We ran optB88-vdW//rev-vdW-DF2 on SiH<sub>2</sub>Br* dissociation to SiH<sub>2</sub>* + Br* over Si-terminated HfSi(210) (lattice constants b < c < a) (remark: not checked against measurements) and found that its ΔE of reaction with adsorbates at infinite separation is -0.37 eV.
When the reaction Cu(CH3)* → Cu* + CH3* on Al/Cu-terminated θ-CuAl2(101) is calculated with optB88-vdW//rev-vdW-DF2 (remark: this method puts whole depositions too far uphill), the ΔE of reaction with adsorbates at infinite separation is -0.30 eV.
We ran optB88-vdW//rev-vdW-DF2 on CH<sub>3</sub>N(C)CH(O)CHN(C)CH<sub>3</sub>* dissociation into CH<sub>3</sub>N(C)CHCHO* and CH<sub>3</sub>NC* on Co(0001) (remark: not checked against measurements) and found that its ΔE of reaction with adsorbates at infinite separation is -0.43 eV.
When the etch step (*N)3Si(NH2) + HCl(g) → (*N)2SiCl(NH2) + *NH (HCl breaking the Si-N back bond) on β-Si3N4(10-10) with 4.5 NH2 and 4.5 NH per nm² (1.32 nm² cell) is calculated with HSE06-D3(BJ)//r²SCAN+rVV10 with a CCSD(T) cluster correction (remark: not checked against measurements), the E(product) − E(separated reactants) is 0.59 eV.
When the elementary step Ir(CO)* + * → Ir* + CO* on Ir(100) is calculated with r²SCAN+rVV10//rev-vdW-DF2 (remark: this method puts whole depositions too far uphill), the ΔE of reaction with adsorbates at infinite separation is -0.08 eV.
We ran RPBE//rev-vdW-DF2 on Cl transfer to the surface (SiCl<sub>3</sub>OH* → SiCl<sub>2</sub>OH* + Cl*) on the Si-terminated Mo<sub>3</sub>Si(110) slab with a preadsorbed O layer of 11.8 atoms nm⁻² (1.35 nm² surface supercell) (remark: not checked against measurements; the surface itself rearranges; it may split as it lands; the layer rearranges into a lower form than its reference; the layer has a lower arrangement that the search missed) and found that its ΔE of reaction with adsorbates at infinite separation is 0.28 eV.
We ran r²SCAN+rVV10 on the reaction SiH3* + H* → SiH2* + H2(g) (elimination from an adsorbed fragment; the group's H leaves with the other site's H) at the two atoms of one dimer (Si-SiH3 and Si-H) on 3C-SiC(001)-2×1, otherwise covered with H (surface cell area 1.52 nm²) (remark: not checked against measurements) and found that its reaction energy to the separated products at the best site found is 1.88 eV.
We ran r²SCAN+rVV10//rev-vdW-DF2 on BH<sub>3</sub>* → BH<sub>2</sub>* + H* on Rh(111) at an hfac precoverage of 1.3 nm⁻² (1.57 nm² cell, hfac: hexafluoroacetylacetonate) (remark: not checked against measurements; the slab's lower magnetic state isn't used) and found that its ΔE of reaction with adsorbates at infinite separation is -0.05 eV.